Calculations on Cu4Zr3Ge4 in Immm, no. 71 with DFT (r2SCAN) yield a net magnetization of 0.0 Bohr magnetons per atom.
With r2SCAN+U+rVV10, we obtain for Fe2Cu3CaSb2O12 in Pn-3, no. 201 a mass density of 6.16 g/cm3 and a decomposition energy ΔEd (compound minus competing phases) of 7 meV/atom.
Calculations on Ba4As3 in I-43d, no. 220 with r2SCAN+rVV10 yield an unscreened plasma frequency along a of 1.41 eV, a b-axis plasma frequency of 1.41 eV, an unscreened plasma frequency along c of 1.41 eV and a ħω_p (largest principal component) of 1.41 eV.
Calculations on AlInMnS4 in I-4, no. 82 with r2SCAN+rVV10 with independent particles and HSE06's gap, at 589 nm yield a double refraction at 589 nm (if that is longer than the direct-gap wavelength) of 0.030 and a refractive index n at 589 nm (below the direct band gap) of 2.37.
Calculations on Sr6CaSn(BO3)6 in R-3 with harmonic phonons in HSE06 (as a correction to r2SCAN's) yield a per-axis RMS thermal displacement of Sr atoms at 298 K from HSE06 of 0.094 angstrom and an average vibrational frequency of Sr (HSE06) of 129 cm-1.
With DFT (r2SCAN), we obtain for NaSn3 in Pm-3m a mass density of 6.02 g/cm3, a decomposition energy ΔEd (compound minus competing phases) of 105 meV/atom, an energy of cohesion of 2.76 eV/atom and an electronic DOS g(EF) of 0.52 per eV per atom.
With hybrid DFT (HSE06), we obtain for BeB2C2 in Pmmn a theoretical lowest direct bandgap of 1.66 eV, a mass density of 2.35 g/cm3 and a decomposition energy ΔEd (compound minus competing phases) of 30 meV/atom.
With r2SCAN, of the electrons alone, at long wavelengths, we obtain for SrZnO2 (strontium zincate) in Pnma, no. 62 a refractive index anisotropy (Δn) of 0.047 and an index of refraction of 1.971.